crystal  symmetry  case  functional  result
Sr3Ga3NbSi2O14  P321  -  r²SCAN  volume per atom 13.2 Å³/atom
BaPbF6  R-3m  -  r²SCAN  distance to the convex hull 12 meV/atom; atomisation energy per atom 4.22 eV/atom; ρ_calc 6.00 g/cc; formation energy E_f calculated with spin–orbit coupling (SOC) -2.915 eV/atom
La3YS6  R-3  -  r²SCAN and r²SCAN+rVV10  ωLO,max 338 1/cm
Cs3Tb2Br9  R-3c  -  r²SCAN+rVV10  upper limit of the phonon spectrum 212 1/cm; highest LO phonon frequency at Γ 212 1/cm; average phonon frequency ⟨ω⟩ 86 1/cm; Debye temperature ΘD based on the mean phonon frequency ⟨ω⟩ 165 K; largest gap in the phonon spectrum 23 1/cm; zero-point energy 16.0 meV/atom
Ba2SiS4  Pnma  -  r²SCAN+rVV10  isochoric specific heat capacity (298 K) 0.361 kJ/(kg K)
Sc2Se2S  C2/m  holes  HSE06 + spin-orbit coupling  max. power factor/τ (Seebeck magnitude ≥ 100 μV/K, T = 900 K) 27 ×10¹⁰ W/(m K² s)
Ba2ZnHfS5  Cmc2_1  at 600 K  r²SCAN+rVV10  frequency at 50% cumulative lattice thermal conductivity 35 1/cm; frequency at 90% cumulative lattice thermal conductivity 100 1/cm
Sr11Ir4O24  I4_1/a  at 300 K  r²SCAN  3rd-order/2nd-order force ratio in percent for thermal displacements with classical statistics 17; 100 × τ_4ph⁻¹/τ_total⁻¹ for heat-carrying modes 10; Wigner coherence term as a percentage of total κL 46